| Formula | Space group | Method | Lowest Γ-point phonon frequency excluding acoustic modes (imaginary reported as negative) [1/cm] |
|---|---|---|---|
| Ti2TaMo3 | Cmmm | PET-OMAD-S (machine-learned potential) | 114.4 |